Computed values

crystal & space group & theory & remark & magnetization M [μB/atom] & experiment \\
\hline
Cu2InGaSe4 & I-4 & r2SCAN meta-GGA & - & 0.00 & - \\
face-centered cubic Gd & - & r2SCAN meta-GGA & - & 0.00 & Gd (P63/mmc): saturation moment per atom 7.6 μB \\
TaMn & P4/nmm & r2SCAN meta-GGA & - & 0.00 & - \\
Zn3FeO4 & P4/mmm & r²SCAN+U & the magnetic order is undecided & 0.00 & - \\
CdZnGe2As4 & I-4 & r2SCAN meta-GGA & - & 0.00 & - \\
LaBiO2 & C2/m & r²SCAN+rVV10 & - & 0.00 & - \\
W5Si2 & P4/nmm & r2SCAN meta-GGA & - & 0.00 & - \\
Ba2LaAg2 & P21/m & r2SCAN meta-GGA & - & 0.00 & - \\
CaRuSiSe5 & Pca21 & r2SCAN meta-GGA & - & 0.00 & - \\
BaCrRuH6 & Cc & r²SCANh & - & 0.00 & - \\
Cu2Hg2O5 & P2/c & r²SCAN+rVV10 & - & 0.00 & - \\
Ba2OsO3N & Cmcm & r2SCAN meta-GGA & - & 0.00 & - \\